CdTe (space group P6$_{3}$/mmc) by DFT-LDA -> N(E) within ~0.2 eV of E$_{F}$ 0.270 states/eV per atom, average v$_{F}$ 4.384 10⁵ m/s
zinc-blende SnGe, -1.6% (001) biaxial strain by DFT-LDA -> N(E) within ~0.2 eV of E$_{F}$ 0.055 states/eV per atom
rhombohedral Sb, at 2 GPa by PBEsol+D3 (remark: doubtful) -> N(E) within ~0.2 eV of E$_{F}$ 0.116 states/eV per atom
TaRhAl$_{2}$ (space group P4/mmm), lattice parameters set to TaRhCo$_{2}$ values by r2SCAN meta-GGA -> N(E) within ~0.2 eV of E$_{F}$ 0.428 states/eV per atom, average v$_{F}$ 5.831 10⁵ m/s, orientationally averaged unscreened plasma frequency 6.139 eV, in-plane Drude plasma frequency 6.779 eV, c-axis Drude plasma frequency 4.600 eV, orientation-averaged ρλ product 9.886 10⁻¹⁶ Ω m²